Computed values

| compound | system | theory | remark | result |
|---|---|---|---|---|
| the reaction CH3OH* → CH3* + OH* on Ni(111) | - | rev-vdW-DF2 | not checked against measurements | energy of reaction with all species adsorbed separately -0.69 eV |
| Mo(110) (clean surface) | reaction pyridine → C5H4N* + H* (by C-H scission), 1.12 nm² cell | RPBE//r2SCAN+rVV10 | not checked against measurements | reaction energy from the separated reactants to the adsorbed products -1.32 eV |
| the reaction AlFI* → AlI* + F* on Al/Co-terminated CoAl(110) | - | r2SCAN+rVV10//rev-vdW-DF2 | this method puts whole depositions too far uphill; a bond is so stretched that an adsorbate may be little more than its pieces; the slab's lower magnetic state isn't used | energy of reaction with all species adsorbed separately 1.40 eV |
| cyclo[C(CH2)CHCHCHCH]* → cyclo[C(CH2)CCHCHCH]* + H* on the Sc/Si-terminated ScSi(010) surface (axes c < a < b) | - | RPBE//rev-vdW-DF2 | not checked against measurements | energy of reaction with all species adsorbed separately 0.64 eV |
| bare Ru(0001) | reaction MoCl5 → MoCl4* + Cl* at a full inhibitor layer of aniline (bound by aniline → C6H6N* + ½ H2; 1.9 per nm²), 1.57 nm² cell | optB88-vdW//r2SCAN+rVV10 | not checked against measurements; other bonds change too; the inhibitors move aside, over an unknown barrier | reaction energy from the separated reactants to the adsorbed products -4.70 eV |
| Rh(111) with its terrace covered by 1.0 Br per nm² | etch step *RhBr2 + *Br → RhBr3(g) (the Rh is an adatom, and takes Br from the terrace), 0.99 nm² cell | RPBE//r2SCAN+rVV10 | not checked against measurements; its electronic state is in doubt; r2SCAN+rVV10's magnetism here may be an artefact; the open-shell product is less sure | reaction energy including product desorption 3.59 eV; desorption energy of the gaseous product relative to its most stable adsorbed state found 3.38 eV |
| organosilicate glass (SiCOH) with CH2 as a quarter of its bridges (modelled as Si32C16O48H32) | reaction Si-O + HBr → Si-Br + H-O of one molecule with one Si-O bond, at one 1.62 Å bond picked for a low product, with the attacked Si bonded to 4 O, and the leaving O to 2 Si at an angle of 131° to the bond | r2SCAN on r2SCAN+rVV10 geometries | the same calculation in r2SCAN+rVV10 missed its lab check on reaction energies; the glass is a bond-switching model | reaction energy relative to the gas-phase molecule and the pristine glass (negative = exothermic) 0.26 eV |
| CH2CHC(ads) → CHCHC(ads) + H(ads) on Al-terminated Al3Ti(110) | - | r2SCAN+rVV10//rev-vdW-DF2 | not checked against measurements | energy of reaction with all species adsorbed separately 0.17 eV |
| reaction H2* → 2 H* on Al/Sc-terminated Al3Sc(111) precovered with 13.8 N per nm² | 1.16 nm² cell | optB88-vdW//rev-vdW-DF2 | not checked against measurements; the surface itself rearranges; the layer rearranges into a lower form than its reference; the layer is metastable | energy of reaction with all species adsorbed separately -1.51 eV |
| the reaction CH2CC* → CHCC* + H* on Al-terminated RuAl(100) | - | RPBE//rev-vdW-DF2 | not checked against measurements | energy of reaction with all species adsorbed separately 0.27 eV |
| formation of 2 hydrogen adatoms from adsorbed H2 on silicon-terminated tetragonal MoSi2(112) | - | RPBE//rev-vdW-DF2 | not checked against measurements | energy of reaction with all species adsorbed separately -0.97 eV |
| amorphous Ta2O5 with 4.7 OH/nm² | reaction RuCpEt(CO)2 → Ru(C5H5)Et(CO)* + CO (RuCpEt(CO)2 = dicarbonyl(cyclopentadienyl)(ethyl)ruthenium), 1.27 nm² cell | HSE06-D3(BJ)//r2SCAN+rVV10 | not checked against measurements; one patch of a glass that a learned potential made; the slab has a lower form | reaction energy from the separated reactants to the adsorbed products 0.60 eV; net reaction energy with reactants and products at infinite separation 0.85 eV; byproduct desorption energy, E_des 0.25 eV |
| methylated amorphous SiO2 (a model of SiOCH), with 2.8 Si-CH3 and 1.4 OH per nm², carrying the product of C-H* + RuO4 → C-(RuO4·H)* | reaction RuO2(OH)(μ-O)* + H2 → RuHO2(μ-O)* + H2O, 1.45 nm² cell | HSE06-D3(BJ)//r2SCAN+rVV10 | not checked against measurements; one patch of a glass that a learned potential made; the gaseous product is hardly bound there; the slab may have a lower form | reaction energy from the separated reactants to the adsorbed products 0.15 eV |
| the reaction COH* → CO* + H* on Mo/N-terminated β-Mo2N(001) | - | RPBE//rev-vdW-DF2 | not checked against measurements | energy of reaction with all species adsorbed separately -0.70 eV |
| the reaction AlH3Cl* + TiCl3* → TiHCl3* + AlH2Cl* on Al-terminated γ-TiAl(110) | - | RPBE//rev-vdW-DF2 | this method puts whole depositions too far uphill; a bond is so stretched that an adsorbate may be little more than its pieces; may include the slab's own magnetism | energy of reaction with all species adsorbed separately -0.19 eV |
| amorphous HfO2 with 6.7 OH/nm² | reaction PhSH → SPh* + H* (by S-H scission; PhSH = benzenethiol), 1.19 nm² cell | ωB97M-V//r2SCAN+rVV10 | not checked against measurements; one patch of a glass that a learned potential made | reaction energy from the separated reactants to the adsorbed products -0.99 eV |
| TiN(100) (clean surface) | reaction RuCp2 → C10H9Ru* + H* (by C-H scission, on the surface's metal atoms; RuCp2 = bis(cyclopentadienyl)ruthenium) at a full inhibitor layer of trimethoxy(propyl)silane (bound by Si(nPr)(OMe)3 → SiC5H13O2* + CH3O*; 1.7 per nm²), less one molecule per cell,, 1.78 nm² cell | rev-vdW-DF2//r2SCAN+rVV10 | not checked against measurements; other bonds change too | reaction energy from the separated reactants to the adsorbed products 0.11 eV |
| (2×1)-O/W(110) with 1/2 ML of O at 3-fold sites | reaction BuSH → SBu* + H* (by S-H scission, with the H going to the surface's O; BuSH = butanethiol), 1.13 nm² cell | rev-vdW-DF2//r2SCAN+rVV10 | not checked against measurements | reaction energy from the separated reactants to the adsorbed products -1.41 eV |
| otherwise H-covered Si(001)-2×1 with rebonded SB steps | reaction Cl* + H* → HCl(g) (recombinative desorption) at the two atoms of the upper terrace's last dimer (Si-Cl and Si-H), 4.73 nm² cell | HSE06-D3(BJ)//r2SCAN+rVV10 with a ωB97M-V cluster correction | not checked against measurements; a bare dimer is flat rather than buckled in some state | ΔE(ads. products), pre-desorption reaction energy 2.83 eV |
| SiI2OCH(CH2N(CH3)2)(CH3)* + I* formation from SiI3OCH(CH2N(CH3)2)(CH3)* on (111)-oriented, Ni/Si-terminated NiSi | - | optB88-vdW//rev-vdW-DF2 | not checked against measurements | energy of reaction with all species adsorbed separately -1.43 eV |
| AlH2(ads) → AlH(ads) + H(ads) on Al-terminated Al3Ta(110) | - | RPBE//rev-vdW-DF2 | this method puts whole depositions too far uphill | energy of reaction with all species adsorbed separately 0.61 eV |
| decomposition of adsorbed SiF to F and Si adatoms over silicon-terminated PtSi(011) (lattice constants ordered b < a < c) | - | RPBE//rev-vdW-DF2 | not checked against measurements | energy of reaction with all species adsorbed separately -0.38 eV |
| Al(C2H5)3* → Al(C2H5)2* + C2H5* on Al/Ir-terminated IrAl(110) | - | RPBE//rev-vdW-DF2 | this method puts whole depositions too far uphill; a bond is so stretched that an adsorbate may be little more than its pieces | energy of reaction with all species adsorbed separately -0.49 eV |
| otherwise H-covered 4H-SiC(0001) with bilayer steps | reaction SiH2(g) → SiH2* (addition to dangling bonds; one Si atom bonds to the bare site) at a bare C atom at a step's edge, a neighbouring C bears H, 2.62 nm² cell | ωB97M-V//r2SCAN+rVV10 with a CCSD(T) cluster correction | not checked against measurements; a structure isn't fully relaxed | ΔE_rxn from the separated reactants to the product -3.07 eV |